Simulation summary

formula  space group  theory  remark  ΔH_mix relative to HgS (F-43m) and HgSe (F-43m) [meV per atom]
Hg4Se3S  P-43m  hybrid DFT (HSE06)  doubtful: it includes the strain energy of another functional's geometry  5.695
Hg2SeS  P-4m2  hybrid DFT (HSE06)  doubtful: it includes the strain energy of another functional's geometry  9.254